First-principles data

When La6Al3Zn2Cd (space group Cmmm) is calculated with PET-MAD-S 1.6 (machine-learned potential), the V/N is 27.6 Å^3/atom.
We ran r2SCAN+D3(BJ) on As<sub>2</sub>S<sub>2</sub>Se (space group R-3m) and found that its V/N is 21.1 Å^3/atom.
When RbNiSbF6 (space group P3) is calculated with DFT (PBEsol), the formation energy per atom is -2.19 eV/atom.
We ran DFT (r2SCAN) on Al<sub>3</sub>Sc<sub>2</sub>Zn (space group R-3m) (ε<sub>biax</sub> = -0.75% in the (0001) plane) and found that its perpendicular strain ε<sub>⊥</sub> along the (0001) normal is 0.315 %.
We ran DD-RSH-CAM+SOC on SSnTe (space group I2<sub>1</sub>2<sub>1</sub>2<sub>1</sub>) (uniaxially strained by -2% along [100]) and found that its theoretical band-gap energy is 2.14 eV.
When AuV (space group Pmma) is calculated with PET-MAD-S 1.6 (machine-learned potential), the Voigt–Reuss–Hill shear modulus is 81.11 GPa, the Young's modulus (Voigt–Reuss–Hill average) is 213.0 GPa, the Poisson's ratio (Hill) is 0.313, the longitudinal sound velocity v<sub>l</sub> (polycrystalline) is 4.676 km s⁻¹, the v<sub>t</sub> (polycrystal) is 2.438 km s⁻¹ and the Debye temperature Θ<sub>D</sub> from the average sound velocity is 328.7 K.
We ran DFT (PBEsol) on GeSi<sub>4</sub>Sn (space group P3m1) (uniaxially strained by +1.6% along [0001]) and found that its frequency of the lowest Γ-point optical mode (negative values denote imaginary frequencies) is 39.14 cm^-1.
We ran DFT (PBEsol) on Ag<sub>2</sub>Ga<sub>3</sub>LiO<sub>6</sub> (space group C2/m) and found that its CBM effective mass is 0.41 mₑ.
When ordered MoSi<sub>0.5</sub>Ge<sub>1.5</sub> (space group Cm) is calculated with HISS+SOC (remark: doubtful: the average over energy may be far from the value at the Fermi level itself, and can even change the other way), the density of states N(E) averaged over approximately E<sub>F</sub> ± 0.2 eV is 0.050 states/eV per atom.
When Al<sub>5</sub>N<sub>2</sub>P<sub>3</sub> (space group R3m) is calculated with DFT (PBEsol), the V/N is 16.1 Å^3/atom.
When BrLaO (space group P4/nmm) (at a pressure of 1.5 GPa) is calculated with LDA+SOC, the frequency of the lowest Γ-point optical mode (negative values denote imaginary frequencies) is 104.8 cm^-1.
When MgZn7SSe7 (space group P3m1) is calculated with WC, the CBM effective mass is 0.12 mₑ.